crystal	symmetry	system	method	remark	surface energy [J/m²]	experimental value
GaCo2As	P21	(001) slab, 9.4 Å thin film	DFT-r2SCAN	doubtful: it includes the strain energy of another functional's geometry	1.23	-
GaBNP	R3m	(11-20) slab, 9.6 Å thin film	PET-OMAD-S+D3(BJ) (machine-learned potential)	-	1.86	-
NbTaN2	Imm2	(100) slab, 8.8 Å thin film	PET-OMAD-S (machine-learned potential)	-	2.95	-
GaInPSb	P3m1	(11-20) slab, 4.2 Å thin film	MACE-MPA-0 (machine-learned potential)	-	0.40	-
Ge2Sb2Te5	Cm	(010) slab, 12.0 Å thin film	PET-MAD-S 1.6 (machine-learned potential)	-	0.09	-
B2 OsZr	-	(110) slab, 13.9 Å thin film	DFT-r2SCAN	-	2.54	-
Zn2SrSb2	P-3m1	(11-20) slab, 6.7 Å thin film	SevenNet-0 (machine-learned potential)	-	0.41	-
MnWSi2	Amm2	(010) surface, 9.0 Å film	DFT-PBEsol	doubtful	2.86	-
Bi2Ca	Cmcm	(001) slab, 9.0 Å thin film	PET-OMAD-S (machine-learned potential)	-	0.54	-
FeB-type HfSi	Pnma	(010) surface, 5.6 Å film	rev-vdW-DF2	doubtful: it includes the strain energy of another functional's geometry	2.12	-
GaAuMg2Li4	R3m	(11-20) slab, 11.5 Å thin film	RPBE+D3	doubtful: it includes the strain energy of another functional's geometry	1.12	-
Mo3W2	C2/m	(100) slab, 12.8 Å thin film	DFT-PBE	doubtful: it includes the strain energy of another functional's geometry	3.13	-
Sn3PbO8	Cmmm	(010) slab, 10.3 Å thin film	DFT-PBEsol	-	1.01	-
CoVSi	Pnma	(010) slab, 8.8 Å thin film	DFT-PBE	doubtful: it includes the strain energy of another functional's geometry	2.95	-
Ag2Sc	I4/mmm	(100) slab, 3.6 Å thin film	PET-OMAD-S (machine-learned potential)	-	1.57	-
monoclinic ZrO2	-	(001) slab, 10.4 Å thin film	DFT-PBEsol	-	1.52	ZrO2 (monoclinic, P21/c): mean surface energy 3.4 J/m² (surface enthalpy, anhydrous surface, averaged over facets, calorimetry on nanoparticles)
Mg	Fm-3m	(001) surface, 15.8 Å film	PET-OMAD-S (machine-learned potential)	-	0.74	Mg (P63/mmc): mean surface energy 0.79 J/m²
ScLuO3	C2/m	(001) surface, 11.7 Å film	DFT-PBEsol	-	1.01	-
AlScO3	R3c	(11-20) slab, 5.1 Å thin film	DFT-PBE	doubtful: it includes the strain energy of another functional's geometry	1.29	-
In2PSb	R-3m	(11-20) slab, 4.0 Å thin film	DFT-PBE	-	0.35	-
Mo2TiHfSi4	C2/m	(100) slab, 6.3 Å thin film	DFT-PBEsol	-	2.51	-
TiZrCS	R3m	(11-20) slab, 10.0 Å thin film	vdW-DF-cx	doubtful: it includes the strain energy of another functional's geometry	2.42	-
cubic ZrC	-	(001) slab, 11.8 Å thin film	DFT-PBEsol	doubtful: it includes the strain energy of another functional's geometry	1.84	ZrC (Fm-3m): mean surface energy 0.9 J/m²
HgCdS2	Pca21	(100) slab, 10.8 Å thin film	PET-OMat-S+D3(BJ) (machine-learned potential)	-	0.41	-
KAgIn2Se2	P-3m1	(11-20) surface, 6.1 Å film	DFT-PBE	-	0.24	-
GaMn	P213	(001) slab, 7.1 Å thin film	DFT-PBEsol	-	1.57	-
CoCuAl2	P4/mmm	(110) surface, 6.1 Å film	DFT (LDA)	doubtful: it includes the strain energy of another functional's geometry	2.10	-
AlB2N3	Cm	(010) surface, 7.9 Å film	DFT (LDA)	-	1.69	-
D0a Ni3Ta	-	(100) slab, 8.5 Å thin film	DFT-PBE	-	2.23	-
Ge3SSeTe	P3m1	(11-20) slab, 7.9 Å thin film	DFT-PBEsol	doubtful: the cells may differ in a second way, such as a distortion that only some of them made, so their differences needn't come from the stated change	0.29	-
orthorhombic tridymite (SiO2)	C2221	(110) slab, 4.4 Å thin film	BKS (force field)	-	1.39	SiO2 (amorphous): mean surface energy 0.259 J/m² (296 K, surface enthalpy, dried precipitated silica gel, heat of solution calorimetry)
AlGaInSb3	P3m1	(11-20) slab, 9.0 Å thin film	DFT (LDA)	doubtful: it includes the strain energy of another functional's geometry	0.60	-